First-principles data

According to MACE-MPA-0 (machine-learned potential), Fe6Pt2PdNi in #99 has a bulk modulus of 183 GPa.

According to HSE06, CaLaNi4Ge2 in #187 has a density of states within about 0.2 eV of the Fermi level of 0.474 states/eV per atom.